Calculated properties

## AgCuAl3 (space group Cm), +1.6% uniaxial strain along [100]
r²SCAN results
volume per atom: 15.2 Å³/atom

## NiPtSi<sub>2</sub> (space group #4), +3% biaxial strain in the (001) plane, other dimensions held
GGA-PBE results
theoretical VBM–CBM gap: 0.00 eV

## B3 zinc oxide
GW (G0W0@LDA) results
theoretical E<sub>g</sub> (direct): 2.221 eV
experiment: band gap 3.27 eV (zinc blende)

## Mg<sub>3</sub>Sb<sub>2</sub>P<sub>4</sub> (space group #215), +2.4% biaxial strain in the (001) plane
GGA-PBEsol results
remark: doubtful
strain energy per atom: 5.282 meV/atom